Computed values

When the K-Ga-Sn compound KGa2Sn2 in I4/mmm is calculated with r²SCAN, for the best-conducting or the mean polarisation (remark: above a zero of ε1 at 2.08 eV that is too damped to count), the lowest plasmon excitation energy (polarization-averaged or polarized along the best-conducting direction) is 11.95 eV.
When the Na-Pd-Ga compound NaPdGa in Pnma is calculated with r²SCAN, for the best-conducting or the mean polarisation, the lowest plasmon excitation energy (polarization-averaged or polarized along the best-conducting direction) is 7.52 eV.